Simulation summary

We ran PET-OMAD-S+D3(BJ) (machine-learned potential) on K2Fe2AlGaH12 (space group C2) (+1.5% biaxial strain in the (001) plane) and found that its ΔE vs. the undeformed cell is 0.803 meV/atom and its mean in-plane stress σ∥ (positive = tensile) is 0.825 GPa.
When TlNiAlF6 (space group P312) (+2.4% biaxial strain in the (0001) plane) is calculated with MACE-MPA-0 (machine-learned potential), the ΔE vs. the undeformed cell is 6.413 meV/atom and the mean in-plane stress σ∥ (positive = tensile) is 2.609 GPa.
We ran MACE-MPA-0 (machine-learned potential) on tetragonal NiCaN (space group P4/mmm, tetragonal) (-0.8% uniaxial strain along [001]) and found that its ΔE vs. the undeformed cell is 1.423 meV/atom and its tension-positive uniaxial stress is -3.863 GPa.
We ran r2SCAN on monoclinic Hg₄Cd₂S₃Se₃ (space group Cm, monoclinic) (-1.6% biaxial strain in the (100) plane) and found that its ΔE vs. the undeformed cell is 1.917 meV/atom and its mean in-plane stress σ∥ (positive = tensile) is -0.666 GPa.